Simulation summary

Q: What does DFT (r2SCAN) give for Mn2Co4AlGe (space group P4/mmm) (+3% uniaxial strain along [001])?
A: The magnetization M is 1.15 Bohr magnetons per atom.

Q: What does HSE06+D3 give for AuCl3 (space group P21/c) (-1% biaxial strain in the (001) plane)?
A: The computed lowest direct band-gap energy E_dir is 2.695 eV.

Q: What does DFT (PBEsol) give for intermetallic MnRhNi6 (space group Fmmm)?
A: The volume per atom is 11.1 Å³ per atom.

Task: estimate the DFT-LDA result for copper zinc gallium telluride (Cu2ZnGaTe4) (space group C2) (remark: doubtful: it includes the strain energy of another functional's geometry).
Answer: E − E(I-42m ordering) -1.708 meV/atom

Task: estimate the DFT (PBEsol) result for Sc3Co2Zn (space group P4/mmm) (spins ferromagnetic).
Answer: formation energy -0.38 eV/atom

Task: estimate the DFT-LDA result for Sn3Ge2Si7 (space group Cm) (+2.4% [001] uniaxial strain).
Answer: DOS within ~0.4 eV of EF 0.137 states/eV per atom

Q: What does HSE06+D3(BJ) give for C5H5ClIAs (space group P21/m) (at 1 GPa)?
A: The computed lowest direct band-gap energy E_dir is 3.149 eV.

Q: What does MACE-MPA-0 (machine-learned potential) give for cadmium gold antimonide (CdAuSb) (space group P63mc) (constrained to the MgAuSb lattice)?
A: The C44 is 14.78 GPa and the Hill-averaged Poisson ratio is 0.447.

Task: estimate the B3PW91 result for sodium thallium chloride (Na2TlCl5) (space group I4mm).
Answer: photon energy at which the absorption coefficient reaches 10 μm⁻¹ 4.506 eV, reflectivity R(λ = 589 nm) 4.646 %, n at 589 nm 1.550, k (589 nm) 0.000, n at 193 nm 1.817 and k (193 nm) 0.644

Q: What does DFT (PBEsol) give for rubidium silver ruthenium chloride (RbAgRuCl6) (space group P312)?
A: The formation energy is -0.87 eV/atom.

Task: estimate the PET-MAD-S 1.6 (machine-learned potential) result for intermetallic Ag5Au3 (space group P4/mmm).
Answer: minimum optical phonon frequency ω_min at the Γ point (imaginary modes negative) 32.59 cm⁻¹

Task: estimate the DFT (r2SCAN) result for Ru8GaGe2 (space group Immm).
Answer: DOS within ~0.4 eV of EF 0.929 states/eV per atom, isotropic shear modulus μ (Hill approximation) 71.59 GPa, Young's modulus (Voigt–Reuss–Hill average) 196.5 GPa, Hill-averaged Poisson ratio 0.373, longitudinal wave velocity of the polycrystalline aggregate 5.647 km/s and speed of sound (shear waves, polycrystal) 2.545 km/s